DFT results

Within vdW-DF3-opt2, a (11-20)-cut slab of V2IrC (about 7 Å thick (on the ordered crystal's own axes), with Ru for the outermost Ir) is found to have a density of states within about 0.2 eV of the Fermi level of 0.864 states/eV per atom.

Al on the In site (Al_In) in Ca2OsInO6 in P21/c (1 in 4) was studied in DFT-r2SCAN (remark: not the ground state; doubtful: two programs disagree under PBEsol), where its net spin moment of the cell equals 12 μB.

C substituting for Ge (6-fold site) in titanite-type CaGe2O5 in C2/c (1 in 8) was studied in r²SCAN+D3(BJ), where its substitution energy equals 4.98 eV.

The neutral Sb vacancy (V_Sb) in Ba5Sb3 in P63/mcm (32-atom cell, Sb-rich) was studied in DFT-r2SCAN, where its formation energy equals 3.75 eV.